First-principles data

Formula & Space group & Case & Theory & Remark & Result \\
\hline
NiPtFe$_{2}$ (11$\bar{2}$0) surface & R$\bar{3}$m & 7.8 Å film & HSE12s & - & theoretical bandgap 0.00 eV \\
Ni$_{3}$PtCo$_{3}$ (0001) surface & P6$_{3}$/m & 8.2 Å film & r2SCAN & - & surface energy per unit area 2.03 J m-2 \\
Co$_{5}$Fe$_{3}$ (11$\bar{2}$0) surface & P3m1 & 4.9 Å film & r2SCAN & - & workfunction 4.28 eV \\
TiCdNa$_{2}$O$_{4}$ (100) surface & I$\bar{4}$ & 12.7 Å film & LDA & - & valence band maximum below the vacuum level 6.18 eV \\
Pt4Ni3Pd3Cu2 & I4/mmm & - & PBEsol & - & mean density of states in a window of roughly ±0.4 eV centred on E$_{F}$ 1.362 states/eV per atom; near-E$_{F}$ spin polarization -28.40 %; polycrystalline shear modulus in the Voigt-Reuss-Hill approximation 76.21 GPa; Young's modulus E in the Hill approximation 205.2 GPa; highest zone-center phonon frequency of the computed cell 248.3 1/cm; largest local spin magnetic moment μ$_{spin}$ 0.801 μ_B \\
Ba5Pd2Bi & Fmmm & neutral Pd interstitial, 32-atom cell & PBEsol & - & mean density of states in a window of roughly ±0.4 eV centred on E$_{F}$ 0.776 states/eV per atom \\
Al$_{3}$Pd$_{4}$Ti (11$\bar{2}$0) surface & R$\bar{3}$m & 10.9 Å film & EAM (force field) & - & surface energy per unit area 1.26 J m-2 \\
CoC14N2H18O5 & Pm & P substituting for O (site 1 of 5), 1 in 5 & r2SCAN+rVV10 & - & total magnetization of the cell 2 μ_B; largest local spin magnetic moment μ$_{spin}$ 2.084 μ_B \\
ZrSc$_{2}$S & C2/m & - & PBEsol & - & mean density of states in a window of roughly ±0.4 eV centred on E$_{F}$ 1.013 states/eV per atom; polycrystalline shear modulus in the Voigt-Reuss-Hill approximation 26.60 GPa; Young's modulus E in the Hill approximation 71.79 GPa; Poisson's ratio (Hill) 0.349; v$_{L}$ (polycrystal) 5.169 km/s; isotropic aggregate V$_{S}$ 2.488 km/s \\
BaGaBi & P3m1 & - & TASK & - & theoretical bandgap 0.50 eV \\
TiHfS$_{2}$Se$_{2}$ & Pm & atomically thin sheet, 2 layers & r2SCAN+D3(BJ) & - & theoretical direct band gap 0.232 eV \\
ZrCuF$_{6}$ & C2/m & - & PBEsol+U & doubtful & effective mass of electrons 1.62 m_e \\